Computed values

Task: estimate the rigid-ion Morse (force field) result for MgZnO2 in P1 (Cm order with 58% unlike pairs).
Answer: ΔE vs. Pmn21 order 0.472 meV per atom

Q: What does MACE-MPA-0 (machine-learned potential) give for N4 W1 Zn3 in Pm?
A: The ΔE vs. Pmn21 order is 145.4 meV per atom.

Q: What does DFT (PBEsol) give for ordered SnS0.5Se0.5 in P21/c?
A: The ΔE vs. Pmn21 order is -0.276 meV per atom.

Task: estimate the HSE06+D3(BJ) result for ordered Ge0.5Si0.5O2 in C2/m (remark: doubtful: it includes the strain energy of another functional's geometry).
Answer: ΔE vs. Pmn21 order -0.411 meV per atom

Q: What does PET-OMat-S (machine-learned potential) give for Ge2SSe in P21/m (remark: doubtful: it includes the strain energy of another functional's geometry)?
A: The ΔE vs. Pmn21 order is 0.003 meV per atom.

Q: What does DFT (PBEsol) give for As2 Ga3 P1 in Imm2?
A: The ΔE vs. Pmn21 order is -1.249 meV per atom.

Q: What does GFN1-xTB (tight binding) give for ordered In0.5Ga0.5P in Amm2?
A: The ΔE vs. Pmn21 order is 9.808 meV per atom.

Task: estimate the r2SCAN meta-GGA result for O4 Ta1 Y1 in Imm2.
Answer: ΔE vs. Pmn21 order -0.001 meV per atom

Task: estimate the r2SCAN+rVV10 result for ordered Sn0.5Ge0.5S in Pmc21 (remark: doubtful: it includes the strain energy of another functional's geometry).
Answer: ΔE vs. Pmn21 order -3.289 meV per atom

Q: What does SevenNet-l3i5 (machine-learned potential) give for SnSiO4 in Cmmm (Pm order with 67% unlike pairs)?
A: The ΔE vs. Pmn21 order is -14.93 meV per atom.